* lithium aluminum chloride LiAlCl₄ (space group No. 82): HSE06+BSE ground-state direct-exciton binding energy 1.906 eV, spectral position of the lowest-energy bright exciton 5.966 eV, real part of the complex refractive index at 589 nm with excitonic effects 1.654